compound & symmetry & functional & mean atomic volume [Å^3/atom] \\
\hline
SnGe$_{6}$Si & I$\bar{4}$, tetragonal & HSE & 23.8 \\